At the HSE06+rVV10 on r²SCAN+rVV10 geometries level, Pb adatom on free-standing graphene with a divacancy having 4 edge C atoms substituted by O (remark: not checked against measurements; the highest hop lies on one face, not in the crossing) shows a barrier to pass through the sheet from where it lands of 1.96 eV.